Computed values

Q: What does vdW-DF3-opt2 give for Fe2B2O5 (space group P-1) (remark: in its own antiferromagnetic order)?
A: The net moment is 0.00 μB per atom.